amorphous In-Ga-Zn-O (In:Ga:Zn = 3:1:1), O atom (neighbours Zn at 1.89 Å (which has 4 O), In at 2.09 Å (5 O), In at 2.12 Å (5 O); 2.6 Å from the defect) at interstitial H (charge -1; as H on metal; nearest metals In at 1.9 Å, In at 2.0 Å, Zn at 2.7 Å, Ga at 2.9 Å and In at 3.4 Å)
functional: DFT (r2SCAN)
remark: not checked against measurements; a learned potential made the glass; usually not the lowest form at this charge; without the cell's charged background, about 0.2 eV higher per unit of positive charge; with the core hole its sign may differ
initial-state ΔBE(O 1s) vs. the O mean in the defect-free film: -1.06 eV
O 1s binding energy shift in the initial-state approximation, relative to the same atom without the defect: -0.36 eV

Hf₀.₅Zr₀.₅O₂/SiO₂ (IL)/Si(001), O vacancy (charge 0; 2.8 Å into the amorphous Hf0.5Zr0.5O2 from the SiO2/Hf0.5Zr0.5O2 interface nearest the channel's lower face; nearest its centre are Hf at 2.1 Å, Zr at 2.1 Å and Zr at 2.3 Å) in a stack
functional: PBEsol on HSE06 geometries
remark: atoms' shifts narrowly missed their lab check; one small model of the interface
defect-induced O 1s XPS binding energy shift in the initial-state approximation for the one atom of the lower-valued of 2 types located 2.6 Å from the center of the defect: 0.05 eV
defect-induced O 1s core-level binding energy shift (initial-state approximation, single atom at 2.6 Å from the defect centre, higher-valued of 2 groups there): 0.12 eV
defect-induced initial-state O 1s CLS of a single atom at 2.7 Å from the centre of the defect: 0.09 eV
defect-induced initial-state O 1s CLS of a single atom at 2.9 Å from the centre of the defect: 0.03 eV
defect-induced initial-state O 1s binding-energy shift averaged over 2 atoms 3.0 Å from the defect center: -0.01 eV
defect-induced initial-state O 1s CLS of a single atom at 3.4 Å from the centre of the defect: -0.01 eV

reaction CHCHC* → CHC* + CH* on Ni-terminated δ-Ni2Si(100) (axes b < a < c) precovered with 15.3 Si per nm², in-plane cell area 1.05 nm²
functional: harmonic transition-state theory on RPBE//rev-vdW-DF2
remark: the surface itself rearranges
log10 of the forward rate coefficient in s⁻¹ at 200 °C: -8.0
log10 of the forward rate coefficient in s⁻¹ at 300 °C: -4.3
log10 of the forward rate coefficient in s⁻¹ at 400 °C: -1.6
log10(k_rev/s⁻¹) at 300 °C, per site at unit coverages: -5.6

nitrogen substituting for oxygen together with added fluorine near the amorphous HfO₂/amorphous In₂O₃ interface, depth in a-In₂O₃ = 0.6 Å, relative to interface 1
functional: HISS
remark: one site in one model; includes a wider rearrangement of the stack; an unsure charge correction; the defect moves or rebonds away from this site; its depth differs with its charge; not checked against measurements
passivation reaction energy referenced to F₂ molecules, with the Fermi level at mid-gap of amorphous In₂O₃ (negative = exothermic): -2.61 eV
DFT reaction energy of HF passivation with 1/2 H₂ by-product, EF at mid-gap in amorphous In₂O₃ (negative values exothermic): 0.43 eV

amorphous ternary oxide containing indium and zinc in a mole ratio of 2 to 1, O atom (bonded to 3 In and 1 Zn at 1.92 to 2.29 Å), pristine, quenched model 4
functional: DFT (r2SCAN)
remark: such values missed their lab check; a learned potential made the glass
C_Q (e²qQ/h) of ¹⁷O: 3.40 MHz
EFG asymmetry parameter η: 0.83

Ga vacancy with added H near the interface of Si₃N₄ on the polar faces of Al₀.₂₅Ga₀.₇₅N, interface 1: metal-face Al₀.₂₅Ga₀.₇₅N(0001)/Si₃N₄, 3.2 Å into Al₀.₂₅Ga₀.₇₅N
functional: DFT (r2SCAN)
remark: one site in one model; a metastable level in HSE06; the defect moves or rebonds away from this site; includes a wider rearrangement of the stack; a broken-symmetry spin state; the same calculation in HSE06 missed its lab check
thermodynamic charge transition level ε(+2/+1) referenced to the Al₀.₂₅Ga₀.₇₅N valence band maximum: 1.19 eV

Cu(PF₃)⁺ + Cl + 2e⁻ channel in electron ionization of gaseous CuCl(PF₃)
functional: CCSD(T)//ωB97X-D3(BJ)
remark: not checked against measurements
thermochemical threshold at 0 K: 11.50 eV

amorphous In-Ga-Zn-O (In:Ga:Zn = 2:1:2), O atom (bonded to 1 Ga and 3 Zn; 3.43 Å from the defect) at an O vacancy (charge +2; the missing O was bonded to 1 In, 1 Ga and 2 Zn; nearest metals Ga at 2.1 Å, Zn at 2.4 Å, In at 2.6 Å, Zn at 2.8 Å and In at 3.1 Å)
functional: LAK on r2SCAN geometries
remark: such values missed their lab check; a learned potential made the glass; includes a lasting rearrangement of the glass
C_Q (e²qQ/h) of ¹⁷O: 1.40 MHz

Si-O hydrolysis step in acidic wet etching of SiO₂ (modeled by the Si(OSiH₃)₂F-OSiH₃ cluster) with aqueous H₃O⁺, microsolvated by 3 extra waters, 1 mol/L etchant, associative route
functional: PBE0-D3(BJ)/SMD//B3LYP-D4
remark: this method missed its lab check; probably too high, as the hydronium must stay beside the bond
overall free-energy barrier ΔG‡ (25 °C, largest climb from the reactants or any earlier minimum): 90.0 kJ mol⁻¹
log10 of the Eyring rate constant per bond (s⁻¹) at 25 °C and 1 M etchant: -3.0

wet-etch scission of the Si-Si bond of the Si-rich SiN_x model cluster SiH₂(NH₂)-SiH₃ by HF₂⁻, microsolvated by 3 extra waters, 1 mol/L etchant, associative route
functional: LC-ωPBE-D3(BJ)/SMD//B3LYP-D4
remark: this method missed its lab check
reactant-complex free energy at 25 °C, referenced to the free reactants: 29.5 kJ mol⁻¹
relative Gibbs energy of TS1 (Si-F formation, 25 °C, separated reactants taken as zero): 41.5 kJ mol⁻¹
relative Gibbs energy of intermediate 1 (adduct, 25 °C, separated reactants = 0): -18.9 kJ mol⁻¹
relative free energy of TS2 at 25 °C (Si-F bond formation, separated reactants taken as zero): 13.9 kJ mol⁻¹
G(INT2, adduct) − G(separated reactants) at 25 °C: -7.3 kJ mol⁻¹
free energy of the third TS referenced to infinitely separated reactants (Si–Si breaks) at 25 °C: 29.9 kJ mol⁻¹

4H-SiC (P6₃mc), Ni substituting for Si, 4H phase, h site of the Si sublattice, -2 charge state, spin moment 2 μB, excluding scattering by free carriers, isotropic average
functional: PBEsol (partly with r2SCAN force constants) + T-matrix and Boltzmann transport
remark: the same calculation in r2SCAN missed its lab check on dopants that give free carriers; the defect's scattering is probably a little low; leaves out scattering by the defect's spin or reorientation; from a small supercell, whose images affect the defect strongly; the force constants are rough; sensitive to a small gap between the defect's levels
defect concentration nd that lowers κL by 10% at 300 K: 5.3e+17 cm⁻³
defect concentration nd that lowers κL by 50% at 300 K: 1.1e+19 cm⁻³

amorphous In-Ga oxide (In:Ga = 1:2), Ga atom (bonded to 5 O; 3.83 Å from the defect) at an O vacancy with one H 2.3 Å away (charge -1; as H on metal; the missing O was bonded to 1 In and 3 Ga; the metals nearest to the vacant site are Ga at 1.6 Å, Ga at 1.7 Å, Ga at 2.3 Å, In at 2.7 Å and Ga at 3.3 Å)
functional: HSE06 on r2SCAN geometries
remark: such values missed their lab check; a learned potential made the glass; metals trap two of the electrons, and in HSE06 such forms are almost never as stable as charge +1; the sign means little, as η is near 1
⁷¹Ga quadrupole coupling constant (C_Q): -17.0 MHz